Calculated properties

- interstitial O near the interface of amorphous Al2O3 on amorphous InGaZnO4, 4.1 Å into the amorphous InGaZnO4 from interface 2, bonded to 1 Ga + 1 O + 1 Zn at charge 0, bonded to 1 Al + 2 In + 1 Zn at charge -2: hybrid DFT (HSE06) (remark: one site in one model; includes a wider rearrangement of the stack; not converged with the cell's size; its depth differs with its charge; this method missed its lab check) spacing of the (q/q−1) and (q+1/q) charge transition levels, U_eff = ε(q/q−1) − ε(q+1/q), at q = -1 -0.69 eV
- silicon on the aluminum site near the interface of a-Al2O3 on a-SiO2, a-Al2O3 side, 1.7 Å from interface 2, site with 4 O nearest neighbors: TASK (remark: one site in one model; includes a wider rearrangement of the stack; not converged with the cell's size; an unsure charge correction; the same calculation in HSE06 missed its lab check) spacing of the (q/q−1) and (q+1/q) charge transition levels, U_eff = ε(q/q−1) − ε(q+1/q), at q = 0 -2.16 eV